First-principles data

With PET-OMat-S (machine-learned potential), we obtain for Zr3WRu2Si3 (Amm2, No. 38) an enthalpy of formation of -0.81 eV atom⁻¹.